Formula & Space group & Case & Theory & Remark & Result & expt. \\
\hline
tetragonal CuIr & P4/nmm & (001) surface plane, 14.0 Å film & PBEsol & - & DOS within ~0.2 eV of E$_F$ 1.139 states/eV per atom & - \\
Zn8S4Se3Te & P3m1 & Br substituting for S (site 3 of 4), 1 in 12 & HSE06 & doubtful: it includes the strain energy of another functional's geometry & substitution energy 1.95 eV & - \\
triple perovskite Ta$_2$CoBa$_3$O$_9$ & - & neutral vacancy on the Ba sublattice (V$_\text{Ba}$) (site 1 of 2), 30-atom cell & r²SCAN & - & DOS within ~0.4 eV of E$_F$ 0.016 states/eV per atom; total magnetic moment per cell 8 μB; largest atomic spin magnetic moment 2.910 μB & - \\
monoclinic Ga$_2$In$_2$STe$_5$ & Cm & - & r²SCAN & - & a-axis length 14.13 Å; b-axis lattice constant 4.204 Å; lattice constant c 12.26 Å & - \\
3R delafossite CuYO$_2$ & - & substitutional Rh on the Cu site (Rh$_\text{Cu}$), 1 in 7 & HLE17 & - & total magnetic moment per cell 2.017 μB; largest atomic spin magnetic moment 1.671 μB & - \\
wurtz-kesterite ZnCu$_2$SiS$_4$ & - & - & r2SCANh & - & computed maximum gap around the Fermi energy 2.931 eV; computed E$_{gap}$ (HOMO-LUMO) 2.931 eV & ZnCu2SiS4 (orthorhombic, wurtzite-derived, Pmn21): band gap = 3.04 eV \\
BaTiV2O8 & P-3m1 & (10-10) surface, 9.5 Å film & vdW-DF3-opt1 & doubtful: it includes the strain energy of another functional's geometry & surface energy σ 1.23 J/m^2 & - \\
tetragonal Ni$_3$PtGe$_2$ & P4mm & - & PBEsol & - & DOS within ~0.4 eV of E$_F$ 0.286 states/eV per atom; G$_{Hill}$ 21.83 GPa; Hill Young's modulus E$_H$ 63.16 GPa; C$_{11}$ 239.3 GPa; C$_{12}$ 176.6 GPa; C$_{13}$ 156.1 GPa & - \\
orthorhombic Zn$_2$CdTe$_3$ & C222$_1$ & neutral vacancy on the Te sublattice (V$_\text{Te}$) (next to 2 Cd and 2 Zn), 24-atom cell, from the pure elements & HSE06 & doubtful: it includes the strain energy of another functional's geometry & formation energy 2.75 eV & - \\
rhombohedral V$_2$Zn$_3$O$_8$ & R$\bar{3}$m & - & r²SCAN & - & directional harmonic mean hole mass ⟨1/m$_h$*⟩⁻¹ 1.370 m₀; G$_{Hill}$ 53.22 GPa; Hill Young's modulus E$_H$ 141.5 GPa; C$_{11}$ 200.5 GPa; C$_{12}$ 100.0 GPa; C$_{13}$ 100.1 GPa & - \\
PbSnS2 & C2/m & (010) surface, 8.2 Å film & r²SCAN & doubtful: the cells may differ in a second way, such as a distortion that only some of them made, so their differences needn't come from the stated change & IP 4.63 eV & - \\
cubic PtTi$_3$ & Pm$\bar{3}$n & substitutional Fe on the Ti site (Fe$_\text{Ti}$), 1 in 24 & SOGGA & - & DOS within ~0.4 eV of E$_F$ 1.105 states/eV per atom; spin polarisation in the vicinity of the Fermi level 0.18 %; total magnetic moment per cell 0.453 μB; largest atomic spin magnetic moment 1.020 μB & - \\
PtCoSr$_2$O$_6$ & - & (100) film, about 8 Å thick, with S for the outermost O & PBEsol & - & DOS within ~0.2 eV of E$_F$ 0.623 states/eV per atom; spin polarisation in the vicinity of the Fermi level -18.51 %; largest atomic spin magnetic moment 2.233 μB & - \\
Ga4NP2As & Pmm2 & - & PBEsol & - & computed E$_{gap}$ (HOMO-LUMO) 0.181 eV & - \\
tetragonal In$_3$Ir & P4$_2$/mnm & substitutional Tl on the In site (Tl$_\text{In}$) (2-fold site), 1 in 24 & HSE06 & - & DOS within ~0.4 eV of E$_F$ 0.208 states/eV per atom & - \\
pyrochlore Ca$_2$Sb$_2$O$_7$ & - & substitutional Ge on the Sb site (Ge$_\text{Sb}$), 1 in 8 & r²SCAN & doubtful & total magnetic moment per cell 1 μB & - \\
tetragonal Sn$_5$Pt$_5$Nb$_4$ & I$\bar{4}$ & neutral vacancy on the Sn sublattice (V$_\text{Sn}$) (4-fold site), 28-atom cell & r²SCAN & - & mean outward relaxation of the nearest neighbours around the defect -0.039 Å; max. displacement of host atoms 0.087 Å & - \\
monoclinic Ti$_2$TaHfSe$_8$ & Cm & neutral H in an interstitial position (H$_\text{i}$), 36-atom cell, from the pure elements & r²SCAN & doubtful: it includes the strain energy of another functional's geometry & formation energy 1.05 eV & - \\
orthorhombic AlGa$_3$BAs$_5$ & Imm2 & - & PBEsol & - & aggregate compressional wave velocity V$_P$ 5.353 km s⁻¹; transverse acoustic velocity v$_T$ in polycrystalline form 3.105 km s⁻¹; Debye temperature Θ$_D$ from the average sound velocity 373.5 K & - \\
rhombohedral InSbSnS & R3m & substitutional Ga on the In site (Ga$_\text{In}$), 1 in 8 & WC & doubtful: it includes the strain energy of another functional's geometry & substitution energy -0.02 eV & - \\
orthorhombic SnNiRhLaSb & Cmme & substitutional In on the Sb site (In$_\text{Sb}$), 1 in 6 & PBEsol & - & substitution energy 1.12 eV & - \\
orthorhombic FeZr$_3$N & Cmcm & (110) surface plane, 9.3 Å film & HSE06 & - & computed bandgap energy 0.00 eV & - \\
monoclinic SnGe$_8$C & Cm & substitutional In on the Ge site (In$_\text{Ge}$) (site 4 of 8), 1 in 24 & r²SCAN & - & DOS within ~0.4 eV of E$_F$ 0.130 states/eV per atom & - \\
cubic AlCo$_2$Si & Fm$\bar{3}$m & neutral Co-on-Al antisite defect (Co$_\text{Al}$), 32-atom cell, from the pure elements & r²SCAN & - & formation energy 1.08 eV & - \\
geikielite (MgTiO3) & R-3 & - & sX-LDA & - & computed maximum gap around the Fermi energy 5.306 eV; computed E$_{gap}$ (HOMO-LUMO) 5.306 eV & band gap = 3.7 eV (298 K) \\
orthorhombic HfNi$_2$Si & Pmma & - & PBEsol & - & enthalpy of formation -0.64 eV per atom & - \\
hexagonal NiCa$_6$As$_2$ & P$\bar{6}$2m & (10$\bar{1}$0) surface plane, 20.4 Å film & LDA & - & work function Φ 2.46 eV & - \\
In3Ga3As4Sb2 & Pmm2 & neutral In vacancy (site 2 of 3), 24-atom cell, from the pure elements & r2SCAN+rVV10 & - & formation energy 2.45 eV & - \\
tetragonal Cu$_2$NiMn & I4/mmm & (100) surface plane, 3.5 Å film & HSE12s & - & net magnetic moment μ 1.42 μB/atom & - \\
AgBaSb & - & (100) film, about 7 Å thick (on the ordered crystal's own axes), with Li for the outermost Ag & PBEsol & - & DOS within ~0.2 eV of E$_F$ 0.503 states/eV per atom & - \\
rhombohedral KO$_3$Br & R3m & (11$\bar{2}$0) surface plane, 8.9 Å film & PET-MAD-S 1.6+D3(BJ) (machine-learned potential) & - & surface energy σ 0.28 J/m^2 & - \\
orthorhombic SnAg$_2$STe$_2$ & Cmc2$_1$ & (100) surface plane, 19.9 Å film & HSE06 & - & mean nearest-neighbour (NN) spacing 2.600 Å; geometric slab thickness excluding atomic radii 18.18 Å; separation of the closest pair of atoms 2.504 Å & - \\